titanium dibromide (TiBr$_{2}$) [R3m, rhombohedral] / rev-vdW-DF2 / net magnetization: 0.0 μB/atom
LaPt5 [P6/mmm] / r2SCAN meta-GGA / net magnetization: 0.0 μB/atom
La$_{3}$CTe [Pnma, orthorhombic] / DFT (PBEsol) / net magnetization: 0.0 μB/atom
Na3HgRu4O12 [R3] / r2SCAN meta-GGA (remark: the magnetic order is undecided) / net magnetization: 0.0 μB/atom
La$_{2}$Se$_{2}$S [Pnma, orthorhombic] / r2SCAN+rVV10 / net magnetization: 0.0 μB/atom
Hf$_{28}$N$_{29}$ [R$\bar{3}$m, rhombohedral] / r2SCAN+rVV10 / net magnetization: 0.0 μB/atom
Hg$_{3}$BeS$_{4}$ [I$\bar{4}$2m, tetragonal] / r2SCAN meta-GGA / net magnetization: 0.0 μB/atom
Ga$_{3}$Te$_{2}$Se [Cmcm, orthorhombic] / r2SCAN+rVV10 / net magnetization: 0.0 μB/atom
indium phosphate (InPO$_{4}$) [P3$_{1}$21, trigonal] / r2SCAN meta-GGA / net magnetization: 0.0 μB/atom
Rb$_{4}$V$_{2}$O$_{7}$ [C2/m, monoclinic] / r2SCAN meta-GGA / net magnetization: 0.0 μB/atom
LaOs$_{3}$IrAs$_{12}$ [R$\bar{3}$, rhombohedral] / r2SCAN meta-GGA / net magnetization: 0.0 μB/atom
Pd8Al11 [P3m1] / r2SCAN meta-GGA / net magnetization: 0.0 μB/atom
CsZr$_{8}$W$_{44}$Bi$_{8}$ [P4/mmm, tetragonal] / r2SCAN+rVV10 / net magnetization: 0.0 μB/atom
Ti$_{4}$WC$_{4}$ [I4/m, tetragonal] / r2SCAN meta-GGA / net magnetization: 0.0 μB/atom
KBa$_{7}$Cu$_{4}$(AsO$_{4}$)$_{7}$(SO$_{4}$) [Pm, monoclinic] / HSE06 hybrid DFT (remark: the magnetic order is undecided) / net magnetization: 0.0 μB/atom
Ga5TiO9F [C2/m] / rev-vdW-DF2 / net magnetization: 0.0 μB/atom
PaAl$_{3}$ [Pm$\bar{3}$m, cubic] / r2SCAN meta-GGA / net magnetization: 0.0 μB/atom
CsScZr$_{2}$SbTe [P4mm, tetragonal] / r2SCAN meta-GGA / net magnetization: 0.0 μB/atom
RhBiSb [P21/c] / r2SCAN+rVV10 / net magnetization: 0.0 μB/atom
MoOsB$_{4}$ [Pmm2, orthorhombic] / r2SCAN meta-GGA / net magnetization: 0.0 μB/atom
Li$_{4}$Pb [I4/m, tetragonal] / r2SCAN+rVV10 / net magnetization: 0.0 μB/atom
Ag$_{3}$Al$_{2}$O$_{4}$ [P$\bar{3}$m1, trigonal] / r2SCAN meta-GGA / net magnetization: 0.0 μB/atom
LaGaSiO [R3m, rhombohedral] / r2SCAN+rVV10 / net magnetization: 0.0 μB/atom
WMoSe$_{3}$S [P$\bar{6}$m2, hexagonal] / HSE06 hybrid DFT / net magnetization: 0.0 μB/atom
ZrCu2As2 [P-3m1] / r2SCAN+rVV10 / net magnetization: 0.0 μB/atom
Ruddlesden-Popper strontium orthotitanate / r2SCANh / net magnetization: 0.0 μB/atom
Ni$_{11}$Mn$_{3}$O$_{16}$ [C2/m, monoclinic] / r2SCAN+U / net magnetization: 0.3 μB/atom
Ti$_{4}$Ta$_{2}$Sn$_{3}$C$_{4}$ [P$\bar{6}$m2, hexagonal] / r2SCAN meta-GGA / net magnetization: 0.0 μB/atom
antimony telluride (Sb$_{2}$Te$_{3}$) [P2$_{1}$/c, monoclinic] / r2SCAN+rVV10 / net magnetization: 0.0 μB/atom
RbNbSe$_{2}$ [Pnma, orthorhombic] / r2SCAN+rVV10 / net magnetization: 0.0 μB/atom
HfFeSi$_{2}$ [Pbam, orthorhombic] / r2SCAN meta-GGA / net magnetization: 0.0 μB/atom
SrCaTiO$_{4}$ [Pbcm, orthorhombic] / r2SCAN meta-GGA / net magnetization: 0.0 μB/atom